Relaxed structures from a DFT study of an interstitial O2 molecule in amorphous In-Zn oxide (In:Zn = 1:2)

They can include metastable forms and reference structures, such as a clean host or a free molecule. Learned potentials proposed many of the starting structures, and made any amorphous part.

A periodic cell (In24O86Zn48, net moment 2 μB), relaxed in r2SCAN:
158
Lattice="12.4378 0 0 0 12.4378 0 0 0 12.4378" pbc="T T T"
In 2.267 2.288 0.027
O 12.383 1.931 0.124
O 11.96 4.629 0.085
Zn 4.585 7.553 0.058
O 2.082 0.165 0.218
In 11.504 8.29 0.209
In 12.408 12.195 0.167
O 10.304 12.089 0.436
O 6.496 0.9 0.709
O 0.525 4.302 0.731
O 4.592 10.745 0.873
Zn 8.36 1.613 1.037
O 7.672 10.076 1.045
Zn 10.2 5.462 1.22
Zn 6.378 11.519 1.399
O 3.648 3.02 1.485
Zn 5.813 2.966 1.46
O 8.418 4.708 1.458
O 9.888 7.465 1.554
Zn 2.95 11.673 1.612
Zn 6.973 6.019 1.747
O 1.659 6.079 1.772
Zn 1.829 8.054 1.79
Zn 11.717 2.452 1.949
In 3.657 5.351 1.994
O 4.398 7.502 2.025
O 12.345 8.476 2.105
O 9.979 1.675 2.287
Zn 4.088 9.415 2.275
O 12.282 11.953 2.35
O 5.622 4.801 2.358
O 2.214 9.977 2.396
Zn 10.252 12.152 2.419
O 7.387 2.461 2.625
O 11.082 4.37 2.568
In 8.519 8.98 2.599
O 1.019 2.586 2.868
Zn 0.351 10.185 2.999
O 7.201 7.438 3.079
In 9.119 3.542 3.184
Zn 11.117 7.46 3.234
O 3.043 0.37 3.258
O 6.152 12.076 3.27
Zn 1.039 0.63 3.369
In 0.68 4.838 3.366
O 9.231 10.855 3.411
In 3.167 2.554 3.612
Zn 5.42 7.759 3.797
O 2.8 4.688 3.863
Zn 6.465 1.478 3.976
O 4.765 9.6 4.116
Zn 4.476 11.68 4.074
Zn 6.038 4.595 4.279
O 9.609 8.02 4.274
O 5.142 2.821 4.435
O 12.237 6.486 4.421
O 8.032 4.888 4.515
Zn 7.334 11.338 4.584
O 11.964 9.741 4.741
Zn 8.16 6.847 4.844
O 9.925 2.703 5.013
O 2.572 7.756 4.961
O 5.261 6.306 5.061
O 0.491 0.66 5.203
Zn 0.718 8.189 5.193
Zn 11.807 2.24 5.345
O 0.264 4.018 5.328
Zn 3.294 5.997 5.307
In 9.864 9.865 5.277
Zn 9.242 1.006 5.416
O 7.679 9.687 5.353
O 7.377 0.666 5.523
O 2.831 2.133 5.768
In 3.528 9.459 5.847
Zn 12.273 11.397 5.85
O 4.177 11.675 5.949
Zn 2.421 0.218 6.031
O 10.209 11.924 5.987
Zn 8.413 3.914 6.126
O 1.746 10.675 6.084
Zn 4.66 2.952 6.36
In 11.753 5.614 6.37
O 6.305 4.202 6.779
O 3.402 4.739 6.845
O 7.745 7.117 6.797
In 1.646 3.514 6.852
Zn 6 6.16 6.872
O 0.006 7.531 6.918
O 9.952 4.88 7.157
O 12.028 2.334 7.329
In 7.334 9.239 7.318
O 9.774 9.493 7.395
Zn 7.148 0.967 7.541
O 8.403 2.579 7.533
O 2.678 8.585 7.669
O 5.192 9.705 7.655
O 5.115 1.507 7.755
O 12.136 11.486 7.906
O 0.703 5.14 8.027
O 7.671 11.525 8.002
In 4.68 11.826 7.976
Zn 11.304 8.498 8.082
In 9.873 11.625 8.075
Zn 8.808 6.171 8.187
In 1.597 10.364 8.184
In 10.319 3.024 8.282
Zn 1.389 7.071 8.257
O 2.563 12.281 8.344
In 0.39 0.914 8.63
Zn 3.804 5.43 8.629
O 5.348 6.746 8.624
In 6.67 3.587 8.737
O 1.839 2.512 8.751
Zn 3.715 2.17 9.106
O 10.233 7.136 9.098
In 4.128 8.428 9.132
O 10.312 1.065 9.205
O 0.345 9.095 9.329
O 4.67 3.889 9.447
O 7.485 8.867 9.429
O 7.725 5.197 9.614
O 7.063 1.772 9.654
Zn 0.874 4.006 9.659
O 2.677 6.673 9.673
Zn 9.401 8.783 9.732
Zn 7.047 10.821 9.755
O 11.325 3.884 9.973
O 9.985 10.674 9.961
O 5.263 11.639 10.061
Zn 6.587 7.125 10.186
O 2.874 10.224 10.22
Zn 11.88 10.697 10.157
Zn 8.775 1.117 10.39
Zn 11.044 5.897 10.374
O 0.537 12.348 10.449
Zn 2.571 12.213 10.613
O 3.732 1.436 10.947
O 5.165 8.519 10.959
Zn 1.5 9.141 11.104
O 7.761 12.029 11.087
In 5.865 1.04 11.192
O 2.045 4.028 11.208
Zn 4.583 4.242 11.325
O -0.001 6.888 11.385
Zn 4.524 10.333 11.423
Zn 10.991 2.684 11.487
In 7.981 4.439 11.716
In 1.973 6.148 11.679
O 9.672 8.759 11.697
O 9.098 2.525 11.811
O 9.708 5.7 11.763
O 6.163 3.352 11.962
O 12.433 10.088 12.013
In 9.059 10.749 12.023
O 6.929 6.508 12.129
O 3.965 5.69 12.33
Zn 8.63 7.314 12.31
O 2.496 8.104 12.362

A periodic cell (In24O86Zn48, net moment 2 μB), relaxed in HSE06:
158
Lattice="12.4378 0 0 0 12.4378 0 0 0 12.4378" pbc="T T T"
In 2.283 2.29 0.003
O 12.381 1.933 0.128
O 11.974 4.593 0.08
Zn 4.527 7.556 0.053
O 2.081 0.182 0.218
In 11.512 8.297 0.193
In 12.419 12.201 0.173
O 10.331 12.059 0.431
O 6.484 0.898 0.694
O 0.515 4.318 0.711
O 4.589 10.742 0.874
Zn 8.338 1.638 1.026
O 7.698 10.095 1.054
Zn 10.155 5.505 1.281
Zn 6.371 11.519 1.403
O 3.622 3.019 1.483
Zn 5.809 2.991 1.46
O 8.396 4.707 1.469
O 9.883 7.497 1.557
Zn 2.948 11.676 1.608
Zn 6.948 6.026 1.729
O 1.643 6.062 1.828
Zn 1.811 8.028 1.786
Zn 11.702 2.448 1.951
In 3.624 5.349 1.99
O 4.377 7.502 2.022
O 12.332 8.48 2.085
O 9.959 1.669 2.277
O 5.589 4.82 2.347
Zn 4.073 9.413 2.278
O 12.29 11.96 2.35
O 2.207 9.971 2.381
Zn 10.255 12.146 2.408
O 7.377 2.471 2.623
O 11.082 4.365 2.563
In 8.52 8.986 2.597
O 0.993 2.596 2.9
Zn 0.348 10.184 2.985
O 7.198 7.451 3.065
In 9.118 3.531 3.179
O 3.042 0.374 3.259
Zn 11.123 7.497 3.253
O 6.145 12.067 3.279
Zn 1.039 0.64 3.377
In 0.673 4.839 3.393
O 9.225 10.855 3.421
In 3.159 2.557 3.611
Zn 5.413 7.752 3.786
O 2.798 4.673 3.867
Zn 6.464 1.473 3.968
O 4.737 9.587 4.125
Zn 4.475 11.675 4.089
Zn 6.041 4.592 4.256
O 9.593 8.038 4.268
O 5.137 2.819 4.423
O 12.205 6.472 4.438
O 8.036 4.876 4.512
Zn 7.366 11.352 4.574
O 11.948 9.73 4.728
Zn 8.157 6.845 4.831
O 9.937 2.696 4.999
O 2.557 7.74 4.994
O 5.274 6.301 5.059
O 0.496 0.65 5.215
Zn 0.699 8.177 5.208
Zn 3.313 5.983 5.295
In 9.854 9.865 5.285
Zn 9.248 1.014 5.445
Zn 11.826 2.25 5.359
O 0.282 4.025 5.353
O 7.683 9.706 5.378
O 7.385 0.677 5.514
O 2.832 2.135 5.759
In 3.488 9.457 5.829
Zn 12.26 11.389 5.851
Zn 2.408 0.215 6.027
O 4.141 11.643 5.961
O 10.208 11.918 5.998
Zn 8.431 3.909 6.127
O 1.717 10.646 6.089
Zn 4.673 2.943 6.351
In 11.764 5.601 6.388
In 1.674 3.519 6.849
O 6.321 4.189 6.799
O 3.419 4.733 6.848
O 7.755 7.121 6.796
Zn 6.025 6.148 6.867
O 0.007 7.512 6.933
O 9.971 4.871 7.164
O 12.027 2.326 7.346
In 7.342 9.241 7.323
O 9.789 9.496 7.395
Zn 7.14 0.967 7.533
O 8.419 2.568 7.538
O 5.103 1.476 7.745
O 2.703 8.609 7.677
O 5.221 9.729 7.691
O 12.139 11.494 7.915
O 0.726 5.131 8.018
O 7.702 11.542 8.002
In 4.653 11.817 7.981
Zn 11.312 8.492 8.089
In 9.884 11.623 8.081
Zn 8.821 6.169 8.186
Zn 1.414 7.068 8.237
In 1.591 10.36 8.18
In 10.323 3.013 8.286
O 2.546 12.266 8.332
In 0.413 0.907 8.614
Zn 3.838 5.427 8.625
O 5.366 6.753 8.621
O 1.854 2.502 8.728
In 6.693 3.59 8.748
Zn 3.733 2.185 9.11
O 10.231 7.146 9.108
In 4.156 8.435 9.114
O 10.3 1.07 9.219
O 0.351 9.112 9.328
O 7.486 8.875 9.425
O 4.697 3.893 9.459
Zn 0.86 3.977 9.638
O 7.76 5.166 9.617
O 7.033 1.772 9.653
O 2.698 6.677 9.65
Zn 9.397 8.797 9.735
Zn 7.046 10.842 9.732
O 11.319 3.871 9.971
O 9.993 10.679 9.959
O 5.262 11.65 10.06
Zn 6.581 7.152 10.2
O 2.878 10.246 10.229
Zn 11.886 10.714 10.159
Zn 8.745 1.115 10.376
Zn 11.028 5.897 10.386
O 0.531 12.377 10.448
Zn 2.557 12.22 10.611
O 3.736 1.438 10.944
O 5.141 8.514 10.955
Zn 1.513 9.163 11.106
O 7.763 12.017 11.09
In 5.86 1.032 11.19
O 2.009 4.024 11.204
Zn 4.637 4.266 11.335
Zn 10.982 2.609 11.443
O 12.434 6.871 11.4
Zn 4.533 10.336 11.417
In 1.975 6.146 11.619
In 8.009 4.446 11.722
O 9.686 8.774 11.698
O 9.09 2.52 11.798
O 9.721 5.697 11.793
O 6.196 3.37 11.975
O 0.006 10.096 12.01
In 9.065 10.754 12.019
O 6.95 6.513 12.112
O 3.935 5.682 12.328
Zn 8.654 7.316 12.306
O 2.47 8.077 12.352
